DFT results

r2SCAN gives an O atom (bonded to 4 In; 2.99 Å from the defect) at an O vacancy holding two H (charge 0; as two H on metals; the missing O was bonded to 2 In and 1 Ga; nearest metals Ga at 1.8 Å, In at 2.3 Å, In at 2.4 Å, Ga at 3.2 Å and Ga at 3.4 Å) in low-density non-crystalline InGaZnO4 (mass density 5.24 g/cm³) (remark: not checked against measurements; a learned potential made the glass; with the core hole its sign may differ) an initial-state O 1s binding energy relative to the average for oxygen in the defect-free film of 0.17 eV and an initial-state chemical shift of the O 1s XPS binding energy from the same atom's defect-free value of 0.17 eV.
r2SCAN gives an O atom (bonded to 1 In and 2 Ga; to 2 In and 2 Ga without the defect; 2.79 Å from the defect) at an O vacancy holding two H (charge 0; as two H on metals; the missing O was bonded to 1 In, 1 Ga and 2 Zn; nearest metals Zn at 2.0 Å, Zn at 2.0 Å, Ga at 2.5 Å, In at 2.8 Å and Zn at 3.1 Å) in a-InGaZnO (In:Ga:Zn = 2:1:2) (remark: not checked against measurements; a learned potential made the glass; includes a lasting rearrangement of the glass; with the core hole its sign may differ) an initial-state O 1s binding energy relative to the average for oxygen in the defect-free film of -0.02 eV and an initial-state chemical shift of the O 1s XPS binding energy from the same atom's defect-free value of 0.07 eV.
r2SCAN gives an O atom (of a hydroxyl; neighbours Ga at 1.92 Å (which has 5 O), Ga at 1.99 Å (6 O); H at 0.972 Å; 0.97 Å from the defect) at interstitial H (charge -1; as a hydroxyl; nearest metals Ga at 2.3 Å, Ga at 2.5 Å, Ga at 2.6 Å, Ga at 2.9 Å and Ga at 3.2 Å) in a-Ga2O3 (remark: not checked against measurements; a learned potential made the glass; metals trap two of the electrons, and in HSE06 such forms are almost never as stable as charge +1; includes a lasting rearrangement of the glass; without the cell's charged background, about 0.2 eV higher per unit of positive charge; with the core hole its sign may differ) an initial-state O 1s binding energy relative to the average for oxygen in the defect-free film of 0.32 eV and an initial-state chemical shift of the O 1s XPS binding energy from the same atom's defect-free value of 0.65 eV.
r2SCAN predicts that an O atom (bonded to 3 In and 1 Zn; 3.21 Å from the defect) at an O vacancy holding two H (charge 0; as two H on metals; the missing O was bonded to 4 In; nearest metals In at 2.3 Å, In at 2.6 Å, In at 2.6 Å, In at 2.8 Å and Zn at 3.0 Å) in amorphous InZnO_x (In/Zn = 1/2) (remark: not checked against measurements; a learned potential made the glass; with the core hole its sign may differ) has an initial-state O 1s binding energy relative to the average for oxygen in the defect-free film of 0.08 eV and an initial-state chemical shift of the O 1s XPS binding energy from the same atom's defect-free value of 0.14 eV.
r2SCAN predicts that an O atom (bonded to 2 Ga and 1 Zn; 3.36 Å from the defect) at interstitial H (charge -1; as H on metal; nearest metals Zn at 1.7 Å, Zn at 1.7 Å, Ga at 2.5 Å, Zn at 3.0 Å and Ga at 3.2 Å) in a-InGaZnO (In:Ga:Zn = 1:1:2) (remark: not checked against measurements; a learned potential made the glass; usually not the lowest form at this charge; without the cell's charged background, about 0.2 eV higher per unit of positive charge; with the core hole its sign may differ) has an initial-state O 1s binding energy relative to the average for oxygen in the defect-free film of 0.16 eV and an initial-state chemical shift of the O 1s XPS binding energy from the same atom's defect-free value of 0.01 eV.
r2SCAN gives an O atom (bonded to 3 In and 1 Zn; 2.64 Å from the defect) at interstitial H (charge -1; as a hydroxyl; nearest metals Zn at 2.3 Å, In at 2.5 Å, In at 2.6 Å, In at 2.6 Å and In at 2.8 Å) in a-InGaZnO (In:Ga:Zn = 4:1:1) (remark: not checked against measurements; a learned potential made the glass; it may ionize in a larger cell; metals trap two of the electrons, and in HSE06 such forms are almost never as stable as charge +1; without the cell's charged background, about 0.2 eV higher per unit of positive charge; with the core hole its sign may differ) an initial-state O 1s binding energy relative to the average for oxygen in the defect-free film of 0.01 eV and an initial-state chemical shift of the O 1s XPS binding energy from the same atom's defect-free value of -0.17 eV.
r2SCAN predicts that an O atom (neighbours Ga at 1.91 Å (which has 5 O), In at 2.08 Å (4 O), In at 2.25 Å (6 O), In at 2.43 Å (5 O); 3.39 Å from the defect) at an O vacancy holding one H (charge +1; as H on metal; the missing O was bonded to 3 In and 1 Zn; nearest metals In at 1.9 Å, In at 2.2 Å, In at 2.3 Å, Ga at 3.5 Å and Zn at 3.5 Å) in a-InGaZnO (In:Ga:Zn = 2:1:1) (remark: not checked against measurements; a learned potential made the glass; includes a lasting rearrangement of the glass; without the cell's charged background, about 0.2 eV higher per unit of positive charge; with the core hole its sign may differ) has an initial-state O 1s binding energy relative to the average for oxygen in the defect-free film of 0.91 eV and an initial-state chemical shift of the O 1s XPS binding energy from the same atom's defect-free value of 0.41 eV.
r2SCAN predicts that an O atom (bonded to 4 Zn; 3.04 Å from the defect) at an O vacancy holding one H (charge +1; as H on metal; the missing O was bonded to 2 Ga and 2 Zn; nearest metals Zn at 1.8 Å, Zn at 2.0 Å, Ga at 2.5 Å, Zn at 3.0 Å and Ga at 3.0 Å) in amorphous Ga-Zn oxide (Ga:Zn = 1:1) (remark: not checked against measurements; a learned potential made the glass; without the cell's charged background, about 0.2 eV higher per unit of positive charge; with the core hole its sign may differ) has an initial-state O 1s binding energy relative to the average for oxygen in the defect-free film of -0.43 eV and an initial-state chemical shift of the O 1s XPS binding energy from the same atom's defect-free value of -0.12 eV.
r2SCAN predicts that an O atom (bonded to 4 In; to 3 In without the defect; 2.76 Å from the defect) at interstitial H (charge -1; as H on metal; nearest metals In at 1.8 Å, Zn at 2.3 Å, In at 2.8 Å, Zn at 3.0 Å and Zn at 3.1 Å) in a-InGaZnO (In:Ga:Zn = 4:2:3) (remark: not checked against measurements; a learned potential made the glass; usually not the lowest form at this charge; without the cell's charged background, about 0.2 eV higher per unit of positive charge; with the core hole its sign may differ) has an initial-state O 1s binding energy relative to the average for oxygen in the defect-free film of 0.19 eV and an initial-state chemical shift of the O 1s XPS binding energy from the same atom's defect-free value of 0.37 eV.
r2SCAN gives an O atom (bonded to 3 In and 1 Ga; 3.75 Å from the defect) at interstitial H (charge -1; as H on metal; nearest metals In at 1.8 Å, In at 2.1 Å, In at 3.1 Å, In at 3.5 Å and In at 3.7 Å) in amorphous InGaO_x (In/Ga = 3/1) (remark: not checked against measurements; a learned potential made the glass; usually not the lowest form at this charge; without the cell's charged background, about 0.2 eV higher per unit of positive charge; with the core hole its sign may differ) an initial-state O 1s binding energy relative to the average for oxygen in the defect-free film of 0.62 eV and an initial-state chemical shift of the O 1s XPS binding energy from the same atom's defect-free value of -0.10 eV.
r2SCAN gives an O atom (bonded to 3 Ga; 3.33 Å from the defect) at an O vacancy holding two H (charge 0; as two H on metals; the missing O was bonded to 1 In and 3 Ga; nearest metals Ga at 2.1 Å, Ga at 2.1 Å, In at 2.3 Å, Ga at 2.8 Å and In at 3.5 Å) in amorphous In-Ga oxide (In:Ga = 1:5) (remark: not checked against measurements; a learned potential made the glass; with the core hole its sign may differ) an initial-state O 1s binding energy relative to the average for oxygen in the defect-free film of -0.06 eV and an initial-state chemical shift of the O 1s XPS binding energy from the same atom's defect-free value of -0.03 eV.
r2SCAN gives an O atom (bonded to 1 In and 2 Ga; 2.92 Å from the defect) at an O vacancy (charge +2; the missing O was bonded to 1 In and 2 Ga; nearest metals Ga at 2.1 Å, In at 2.4 Å, Ga at 2.5 Å, Ga at 3.2 Å and Ga at 3.4 Å) in a-InGaZnO (In:Ga:Zn = 1:2:1) (remark: not checked against measurements; a learned potential made the glass; without the cell's charged background, about 0.2 eV higher per unit of positive charge; with the core hole its sign may differ) an initial-state O 1s binding energy relative to the average for oxygen in the defect-free film of 0.11 eV and an initial-state chemical shift of the O 1s XPS binding energy from the same atom's defect-free value of 0.14 eV.
r2SCAN predicts that an O atom (bonded to 3 In; 3.51 Å from the defect) at an O vacancy holding one H (charge -1; as H on metal; the missing O was bonded to 3 In; nearest metals In at 2.1 Å, In at 2.4 Å, In at 2.5 Å, In at 3.2 Å and In at 3.6 Å) in a-In2O3 (remark: not checked against measurements; a learned potential made the glass; it may ionize in a larger cell; metals trap two of the electrons, and in HSE06 such forms are almost never as stable as charge +1; includes a lasting rearrangement of the glass; without the cell's charged background, about 0.2 eV higher per unit of positive charge; with the core hole its sign may differ) has an initial-state O 1s binding energy relative to the average for oxygen in the defect-free film of -0.10 eV and an initial-state chemical shift of the O 1s XPS binding energy from the same atom's defect-free value of -0.02 eV.
r2SCAN gives an O atom (bonded to 1 Ga and 2 Zn; 3.74 Å from the defect) at interstitial H (charge +1; as a hydroxyl; nearest metals Ga at 2.5 Å, Zn at 2.5 Å, Zn at 2.6 Å, Zn at 2.7 Å and In at 2.8 Å) in amorphous In-Ga-Zn oxide (In:Ga:Zn = 1:1:4) (remark: not checked against measurements; a learned potential made the glass; without the cell's charged background, about 0.2 eV higher per unit of positive charge; with the core hole its sign may differ) an initial-state O 1s binding energy relative to the average for oxygen in the defect-free film of -0.12 eV and an initial-state chemical shift of the O 1s XPS binding energy from the same atom's defect-free value of 0.01 eV.
r2SCAN gives an O atom (bonded to 1 In and 3 Zn; 3.64 Å from the defect) at interstitial H (charge -1; as H on metal; nearest metals Zn at 1.6 Å, Zn at 1.9 Å, Zn at 2.8 Å, Zn at 3.0 Å and In at 3.1 Å) in a-InGaZnO (In:Ga:Zn = 2:1:3) (remark: not checked against measurements; a learned potential made the glass; the structure isn't a minimum in HSE06; usually not the lowest form at this charge; without the cell's charged background, about 0.2 eV higher per unit of positive charge; with the core hole its sign may differ) an initial-state O 1s binding energy relative to the average for oxygen in the defect-free film of 0.14 eV and an initial-state chemical shift of the O 1s XPS binding energy from the same atom's defect-free value of 0.11 eV.
r2SCAN gives an O atom (bonded to 3 In and 1 Ga; to 2 In and 1 Ga without the defect; 3.18 Å from the defect) at an O vacancy holding two H (charge 0; as two H on metals; the missing O was bonded to 1 In, 1 Ga and 2 Zn; nearest metals Ga at 1.8 Å, Zn at 1.8 Å, Zn at 2.5 Å, In at 2.9 Å and Zn at 3.5 Å) in a-InGaZnO (In:Ga:Zn = 1:3:6) (remark: not checked against measurements; a learned potential made the glass; includes a lasting rearrangement of the glass; with the core hole its sign may differ) an initial-state O 1s binding energy relative to the average for oxygen in the defect-free film of 0.19 eV and an initial-state chemical shift of the O 1s XPS binding energy from the same atom's defect-free value of 0.44 eV.
r2SCAN predicts that an O atom (bonded to 3 Zn; 2.95 Å from the defect) at interstitial H (charge -1; as a hydroxyl; nearest metals Zn at 2.4 Å, Ga at 2.4 Å, Zn at 2.4 Å, Zn at 2.7 Å and Zn at 2.7 Å) in amorphous Ga-Zn oxide (Ga:Zn = 1:2) (remark: not checked against measurements; a learned potential made the glass; metals trap two of the electrons, and in HSE06 such forms are almost never as stable as charge +1; without the cell's charged background, about 0.2 eV higher per unit of positive charge; with the core hole its sign may differ) has an initial-state O 1s binding energy relative to the average for oxygen in the defect-free film of -0.73 eV and an initial-state chemical shift of the O 1s XPS binding energy from the same atom's defect-free value of -0.20 eV.
r2SCAN gives an O atom (bonded to 5 Zn; to 4 Zn without the defect; 3.79 Å from the defect) at an O vacancy holding one H (charge -1; as H on metal; the missing O was bonded to 1 In and 3 Zn; nearest metals Zn at 1.5 Å, Zn at 1.8 Å, In at 2.0 Å, Zn at 2.5 Å and Zn at 3.1 Å) in amorphous In-Zn oxide (In:Zn = 1:3) (remark: not checked against measurements; a learned potential made the glass; it may ionize in a larger cell; metals trap two of the electrons, and in HSE06 such forms are almost never as stable as charge +1; without the cell's charged background, about 0.2 eV higher per unit of positive charge; with the core hole its sign may differ) an initial-state O 1s binding energy relative to the average for oxygen in the defect-free film of -0.24 eV and an initial-state chemical shift of the O 1s XPS binding energy from the same atom's defect-free value of -0.26 eV.
r2SCAN gives an O atom (neighbours Zn at 1.99 Å (which has 4 O), Zn at 2.03 Å (4 O), Zn at 2.06 Å (3 O), Zn at 2.15 Å (4 O), Zn at 2.41 Å (4 O); 3.36 Å from the defect) at an O vacancy holding one H (charge +1; as H on metal; the missing O was bonded to 4 Zn; nearest metals Zn at 2.0 Å, Zn at 2.1 Å, Zn at 2.2 Å, Zn at 2.6 Å and Zn at 3.6 Å) in amorphous InZnO_x (In/Zn = 1/5) (remark: not checked against measurements; a learned potential made the glass; includes a lasting rearrangement of the glass; without the cell's charged background, about 0.2 eV higher per unit of positive charge; with the core hole its sign may differ) an initial-state O 1s binding energy relative to the average for oxygen in the defect-free film of 0.33 eV and an initial-state chemical shift of the O 1s XPS binding energy from the same atom's defect-free value of 0.44 eV.
r2SCAN predicts that an O atom (bonded to 2 In and 2 Zn; 3.33 Å from the defect) at an O vacancy holding one H (charge +1; as H on metal; the missing O was bonded to 3 In and 1 Zn; nearest metals Zn at 2.0 Å, In at 2.2 Å, In at 2.5 Å, In at 2.5 Å and In at 3.6 Å) in a-InGaZnO (In:Ga:Zn = 3:1:2) (remark: not checked against measurements; a learned potential made the glass; without the cell's charged background, about 0.2 eV higher per unit of positive charge; with the core hole its sign may differ) has an initial-state O 1s binding energy relative to the average for oxygen in the defect-free film of 0.43 eV and an initial-state chemical shift of the O 1s XPS binding energy from the same atom's defect-free value of 0.07 eV.
r2SCAN gives an O atom (bonded to 2 Ga and 2 Zn; 2.66 Å from the defect) at an O vacancy holding one H (charge +1; as H on metal; the missing O was bonded to 1 In and 2 Ga; nearest metals Ga at 2.0 Å, In at 2.0 Å, Ga at 2.4 Å, Ga at 3.5 Å and Zn at 3.5 Å) in a-InGaZnO (In:Ga:Zn = 2:3:1) (remark: not checked against measurements; a learned potential made the glass; without the cell's charged background, about 0.2 eV higher per unit of positive charge; with the core hole its sign may differ) an initial-state O 1s binding energy relative to the average for oxygen in the defect-free film of 0.10 eV and an initial-state chemical shift of the O 1s XPS binding energy from the same atom's defect-free value of 0.00 eV.
r2SCAN gives an O atom (bonded to 2 In and 1 Ga; 3.41 Å from the defect) at an O vacancy (charge +2; the missing O was bonded to 1 In and 2 Ga; nearest metals Ga at 2.3 Å, Ga at 2.3 Å, Ga at 2.6 Å, Ga at 2.8 Å and In at 3.1 Å) in amorphous InGaO_x (In/Ga = 1/1) (remark: not checked against measurements; a learned potential made the glass; without the cell's charged background, about 0.2 eV higher per unit of positive charge; with the core hole its sign may differ) an initial-state O 1s binding energy relative to the average for oxygen in the defect-free film of -0.05 eV and an initial-state chemical shift of the O 1s XPS binding energy from the same atom's defect-free value of 0.20 eV.
r2SCAN predicts that an O atom (neighbours Zn at 1.87 Å (which has 4 O), In at 2.03 Å (5 O), In at 2.14 Å (6 O); 2.9 Å from the defect) at an O vacancy (charge +2; the missing O was bonded to 2 In and 1 Ga; nearest metals In at 2.2 Å, Ga at 2.5 Å, Zn at 3.2 Å, Zn at 3.3 Å and In at 3.3 Å) in a-InGaZnO (In:Ga:Zn = 5:1:6) (remark: not checked against measurements; a learned potential made the glass; includes a lasting rearrangement of the glass; without the cell's charged background, about 0.2 eV higher per unit of positive charge; with the core hole its sign may differ) has an initial-state O 1s binding energy relative to the average for oxygen in the defect-free film of -0.17 eV and an initial-state chemical shift of the O 1s XPS binding energy from the same atom's defect-free value of -0.52 eV.
r2SCAN gives an O atom (of a hydroxyl; neighbours Ga at 1.85 Å (which has 4 O), In at 2.11 Å (5 O); H at 1.020 Å; 1.02 Å from the defect) at interstitial H (charge +1; as a hydroxyl; nearest metals In at 2.4 Å, Ga at 2.5 Å, Ga at 2.6 Å, Ga at 2.8 Å and Ga at 3.0 Å) in a-InGaZnO (In:Ga:Zn = 1:4:1) (remark: not checked against measurements; a learned potential made the glass; without the cell's charged background, about 0.2 eV higher per unit of positive charge; with the core hole its sign may differ) an initial-state O 1s binding energy relative to the average for oxygen in the defect-free film of 0.66 eV and an initial-state chemical shift of the O 1s XPS binding energy from the same atom's defect-free value of 1.42 eV.